First-principles data

At the DFT-r2SCAN level, BaRhSi2 [Cmcm] shows a Bader partial charge averaged over Ba sites of 1.20 e, a Bader partial charge averaged over Rh sites of -1.37 e and a Bader partial charge averaged over Si sites of 0.09 e. At the r²SCAN+U level, Gd3Fe4CmO12 [Pm] shows a Bader partial charge averaged over Gd sites of 2.16 e, a Bader partial charge averaged over Fe sites of 1.89 e, a mean net Bader charge per curium atom of 2.12 e and a Bader partial charge averaged over O sites of -1.35 e. At the DFT-r2SCAN level, RhIrZn2 [Fm-3m] shows a Bader partial charge averaged over Rh sites of -0.34 e, a Bader partial charge averaged over Ir sites of -0.75 e and a Bader partial charge averaged over Zn sites of 0.55 e. According to r²SCAN+U, Cs2CoO3 [Cmce] has a Bader partial charge averaged over Cs sites of 0.85 e, a Bader partial charge averaged over Co sites of 1.67 e and a Bader partial charge averaged over O sites of -1.13 e. According to DFT-r2SCAN, NbNi14Al [P4/mmm] has a Bader partial charge averaged over Nb sites of 1.24 e, a Bader partial charge averaged over Ni sites of -0.24 e and a Bader partial charge averaged over Al sites of 2.06 e. According to r²SCAN+rVV10, C14H14S2 [P21] has a Bader partial charge averaged over C sites of -0.05 e, a Bader partial charge averaged over H sites of 0.04 e and a Bader partial charge averaged over S sites of 0.04 e. At the DFT-r2SCAN level, V6Zn7 [R-3m] shows a Bader partial charge averaged over V sites of 0.58 e and a Bader partial charge averaged over Zn sites of -0.50 e. At the r²SCAN+rVV10 level, K2TlVTe4 [I-42m] shows a Bader partial charge averaged over K sites of 0.80 e, a Bader partial charge averaged over Tl sites of 0.40 e, a Bader partial charge averaged over V sites of 1.18 e and a Bader partial charge averaged over Te sites of -0.80 e. At the DFT-r2SCAN level, Sc2Rh4Pt2B [I4/mmm] shows a Bader partial charge averaged over Sc sites of 1.68 e, a Bader partial charge averaged over Rh sites of -0.46 e, a Bader partial charge averaged over Pt sites of -0.89 e and a Bader partial charge averaged over B sites of 0.28 e. According to DFT-r2SCAN, Li4ZnN3H3 [Imm2] has a Bader partial charge averaged over Li sites of 0.87 e, a Bader partial charge averaged over Zn sites of 1.00 e, a Bader partial charge averaged over N sites of -1.76 e and a Bader partial charge averaged over H sites of 0.27 e. According to r²SCAN+rVV10, C22H12S2 [P1] has a Bader partial charge averaged over C sites of -0.06 e, a Bader partial charge averaged over H sites of 0.06 e and a Bader partial charge averaged over S sites of 0.26 e. At the DFT-r2SCAN level, Ta3W [P2/m] shows a Bader partial charge averaged over Ta sites of 0.25 e and a Bader partial charge averaged over W sites of -0.74 e. At the r²SCAN+U level, TlAgNpCl6 [P-31c] shows a Bader partial charge averaged over Tl sites of 0.81 e, a Bader partial charge averaged over Ag sites of 0.64 e, a Bader partial charge averaged over Np sites of 2.36 e and a Bader partial charge averaged over Cl sites of -0.64 e. According to r²SCAN+rVV10, SrCaZnSbP [Cmc2_1] has a Bader partial charge averaged over Sr sites of 1.41 e, a Bader partial charge averaged over Ca sites of 1.45 e, a Bader partial charge averaged over Zn sites of 0.16 e, a Bader partial charge averaged over Sb sites of -1.31 e and a Bader partial charge averaged over P sites of -1.71 e. At the DFT-r2SCAN level, LaMgAgIn [F-43m] shows a Bader partial charge averaged over La sites of 1.29 e, a Bader partial charge averaged over Mg sites of 1.41 e, a Bader partial charge averaged over Ag sites of -1.21 e and a Bader partial charge averaged over In sites of -1.49 e. At the DFT-r2SCAN level, ScIn2Ga [P4/mmm] shows a Bader partial charge averaged over Sc sites of 1.39 e, a Bader partial charge averaged over In sites of -0.39 e and a Bader partial charge averaged over Ga sites of -0.62 e.